{"formula": "NbSbO4", "sg": "Pna21", "xc": "r2SCAN+D3", "formation energy [eV per atom]": -2.32}